Simulation summary

Q: What does hybrid DFT (HSE06) give for As1 Ga1 S1 Zn1 (R3m)?
A: The HSE06 hole complexity factor is 1.5, the smallest eigenvalue of the HSE06 hole effective mass tensor is 0.21 m₀, the largest eigenvalue of the HSE06 hole effective mass tensor is 2.42 m₀, the HSE06 minimum direct VB1–VB2 splitting near the VBM is 0.20 eV, the assured p-type complexity factor at the HSE06 level is 1.5 and the assured valence-band density of states effective mass at the HSE06 level is 0.39 m₀.

Q: What does hybrid DFT (HSE06) give for Ga4 Ge1 Sb2 Te1 (I-42m)?
A: The HSE06 hole complexity factor is 1.0, the smallest eigenvalue of the HSE06 hole effective mass tensor is 0.27 m₀, the largest eigenvalue of the HSE06 hole effective mass tensor is 0.31 m₀, the HSE06 minimum direct VB1–VB2 splitting near the VBM is 0.05 eV, the assured p-type complexity factor at the HSE06 level is 1.0 and the assured valence-band density of states effective mass at the HSE06 level is 0.28 m₀.

Q: What does hybrid DFT (HSE06) give for sulvanite-type Cu3VTe4 (P-43m)?
A: The HSE06 hole complexity factor is 2.0, the smallest eigenvalue of the HSE06 hole effective mass tensor is 0.46 m₀, the largest eigenvalue of the HSE06 hole effective mass tensor is 0.46 m₀, the HSE06 minimum direct VB1–VB2 splitting near the VBM is 0.00 eV, the assured p-type complexity factor at the HSE06 level is 2.0 and the assured valence-band density of states effective mass at the HSE06 level is 0.74 m₀.

Task: estimate the hybrid DFT (HSE06) result for Al1 Cu1 Hg2 Te4 (Pmn21).
Answer: HSE06 hole complexity factor 0.9, smallest eigenvalue of the HSE06 hole effective mass tensor 0.24 m₀, largest eigenvalue of the HSE06 hole effective mass tensor 0.87 m₀, HSE06 minimum direct VB1–VB2 splitting near the VBM 0.04 eV, assured p-type complexity factor at the HSE06 level 0.9 and assured valence-band density of states effective mass at the HSE06 level 0.38 m₀

Q: What does hybrid DFT (HSE06) give for ordered Cd0.8Zn0.2S (R3m)?
A: The HSE06 hole complexity factor is 1.1, the smallest eigenvalue of the HSE06 hole effective mass tensor is 0.83 m₀, the largest eigenvalue of the HSE06 hole effective mass tensor is 3.77 m₀, the HSE06 minimum direct VB1–VB2 splitting near the VBM is 0.04 eV, the assured p-type complexity factor at the HSE06 level is 1.1 and the assured valence-band density of states effective mass at the HSE06 level is 1.20 m₀.

Task: estimate the hybrid DFT (HSE06) result for cubic CdS (F-43m).
Answer: HSE06 hole complexity factor 2.2, smallest eigenvalue of the HSE06 hole effective mass tensor 0.97 m₀, largest eigenvalue of the HSE06 hole effective mass tensor 0.97 m₀, HSE06 minimum direct VB1–VB2 splitting near the VBM 0.00 eV, assured p-type complexity factor at the HSE06 level 2.2 and assured valence-band density of states effective mass at the HSE06 level 1.62 m₀

Q: What does hybrid DFT (HSE06) give for chalcopyrite ZnGeP2 (I-42d)?
A: The HSE06 hole complexity factor is 1.3, the smallest eigenvalue of the HSE06 hole effective mass tensor is 0.38 m₀, the largest eigenvalue of the HSE06 hole effective mass tensor is 0.44 m₀, the HSE06 minimum direct VB1–VB2 splitting near the VBM is 0.02 eV, the assured p-type complexity factor at the HSE06 level is 1.3 and the assured valence-band density of states effective mass at the HSE06 level is 0.49 m₀.

Q: What does hybrid DFT (HSE06) give for ordered In0.25Al0.75Te (P63mc)?
A: The HSE06 hole complexity factor is 1.7, the smallest eigenvalue of the HSE06 hole effective mass tensor is 0.16 m₀, the largest eigenvalue of the HSE06 hole effective mass tensor is 0.95 m₀, the HSE06 minimum direct VB1–VB2 splitting near the VBM is 0.17 eV, the assured p-type complexity factor at the HSE06 level is 1.7 and the assured valence-band density of states effective mass at the HSE06 level is 0.50 m₀.

Task: estimate the hybrid DFT (HSE06) result for B1 SrTe.
Answer: HSE06 hole complexity factor 1.8, smallest eigenvalue of the HSE06 hole effective mass tensor 0.52 m₀, largest eigenvalue of the HSE06 hole effective mass tensor 0.52 m₀, HSE06 minimum direct VB1–VB2 splitting near the VBM 0.00 eV, assured p-type complexity factor at the HSE06 level 1.8 and assured valence-band density of states effective mass at the HSE06 level 0.75 m₀

Q: What does hybrid DFT (HSE06) give for As1 Cu1 In2 S2 (I-4m2)?
A: The HSE06 hole complexity factor is 1.7, the smallest eigenvalue of the HSE06 hole effective mass tensor is 0.81 m₀, the largest eigenvalue of the HSE06 hole effective mass tensor is 0.92 m₀, the HSE06 minimum direct VB1–VB2 splitting near the VBM is 0.04 eV, the assured p-type complexity factor at the HSE06 level is 1.7 and the assured valence-band density of states effective mass at the HSE06 level is 1.23 m₀.

Q: What does hybrid DFT (HSE06) give for defect chalcopyrite CdGa2Se4?
A: The HSE06 hole complexity factor is 0.8, the smallest eigenvalue of the HSE06 hole effective mass tensor is 0.76 m₀, the largest eigenvalue of the HSE06 hole effective mass tensor is 0.98 m₀, the HSE06 minimum direct VB1–VB2 splitting near the VBM is 0.07 eV, the assured p-type complexity factor at the HSE06 level is 0.8 and the assured valence-band density of states effective mass at the HSE06 level is 0.68 m₀.

Task: estimate the hybrid DFT (HSE06) result for ordered Ga0.75Al0.25P (I-42m).
Answer: HSE06 hole complexity factor 2.2, smallest eigenvalue of the HSE06 hole effective mass tensor 0.55 m₀, largest eigenvalue of the HSE06 hole effective mass tensor 0.57 m₀, HSE06 minimum direct VB1–VB2 splitting near the VBM 0.01 eV, assured p-type complexity factor at the HSE06 level 2.2 and assured valence-band density of states effective mass at the HSE06 level 0.96 m₀

Q: What does hybrid DFT (HSE06) give for ordered BeGe0.5Si0.5P2 (I-4)?
A: The HSE06 hole complexity factor is 1.8, the smallest eigenvalue of the HSE06 hole effective mass tensor is 0.44 m₀, the largest eigenvalue of the HSE06 hole effective mass tensor is 0.49 m₀, the HSE06 minimum direct VB1–VB2 splitting near the VBM is 0.03 eV, the assured p-type complexity factor at the HSE06 level is 1.8 and the assured valence-band density of states effective mass at the HSE06 level is 0.68 m₀.

Q: What does hybrid DFT (HSE06) give for Cu2 Sn1 Te4 Tl2 (Fmm2)?
A: The HSE06 hole complexity factor is 2.9, the smallest eigenvalue of the HSE06 hole effective mass tensor is 0.22 m₀, the largest eigenvalue of the HSE06 hole effective mass tensor is 1.80 m₀, the HSE06 minimum direct VB1–VB2 splitting near the VBM is 0.09 eV, the assured p-type complexity factor at the HSE06 level is 2.7 and the assured valence-band density of states effective mass at the HSE06 level is 0.98 m₀.

Q: What does hybrid DFT (HSE06) give for InGa7As8 (F-43m)?
A: The HSE06 hole complexity factor is 2.0, the smallest eigenvalue of the HSE06 hole effective mass tensor is 0.41 m₀, the largest eigenvalue of the HSE06 hole effective mass tensor is 0.41 m₀, the HSE06 minimum direct VB1–VB2 splitting near the VBM is 0.00 eV, the assured p-type complexity factor at the HSE06 level is 2.0 and the assured valence-band density of states effective mass at the HSE06 level is 0.64 m₀.

Task: estimate the hybrid DFT (HSE06) result for B4 Dy1 W1 (Pbam) (remark: without spin-orbit coupling).
Answer: HSE06 hole complexity factor 5.3, smallest eigenvalue of the HSE06 hole effective mass tensor 0.15 m₀, largest eigenvalue of the HSE06 hole effective mass tensor 1.91 m₀, HSE06 minimum direct VB1–VB2 splitting near the VBM 0.00 eV, assured p-type complexity factor at the HSE06 level 5.3 and assured valence-band density of states effective mass at the HSE06 level 1.12 m₀